formula  symmetry  functional  remark  Hf6GaSb2–Zr6GaSb2 mixing energy (P-62m endmembers as reference) [meV/atom]
HfZr5GaSb2  Amm2  optB86b-vdW  doubtful: it includes the strain energy of another functional's geometry  -14.16